Calculated properties

DFT-r2SCAN predicts that Ga5AlAs6 (gallium aluminum arsenide) (No. 185) has a mass density of 5.02 g/cm³, a decomposition energy (negative if stable) of 6 meV per atom and a cohesion energy of 3.39 eV atom⁻¹.